Calculated properties

When Ga substituting for Si (Ga(Si)) in Pt5AgSi [P4/mmm] (1 in 4) is calculated with PET-OMat-S (machine-learned potential), the ΔE_sub is 1.21 eV.
We ran DFT (PBEsol) on SnSi3O8 [P-4m2] (remark: doubtful) and found that its reciprocal of the direction-averaged inverse hole effective mass is 2.323 m_0.